[r2SCAN solubility by mass action in a pair-diffusion simulation] 45 nm Si:P ([P] = 1×10²¹ cm⁻³) on Si:B ([B] = 2×10¹⁷ cm⁻³) after a 1250 °C/0.001 s anneal with the interstitial concentration CI scaled by 2: N_active at the surface = 33.8 10¹⁹ cm⁻³